DFT results

| crystal | space group | theory | elastic constant C13 [GPa] | elastic constant C33 [GPa] | elastic constant C44 [GPa] | Poisson's ratio (Hill average) | longitudinal speed of sound in a polycrystal [km/s] | transverse speed of sound in a polycrystal [km/s] |
|---|---|---|---|---|---|---|---|---|
| CaSnTeO6 | P312 | DFT-PBEsol | 53.69 | 105.7 | 42.88 | 0.285 | 5.680 | 3.114 |
| RbYSeTe | R3m, no. 160 | DFT-PBEsol | 21.01 | 59.75 | 22.51 | 0.247 | 3.580 | 2.075 |